Q: What does RPBE give for Sr₂Sb₂BiP in Imma (remark: doubtful: it includes the strain energy of another functional's geometry)?
A: The ΔE_mix vs. P4/nmm SrSbP and P4/nmm SrSbBi is 35.41 meV atom⁻¹.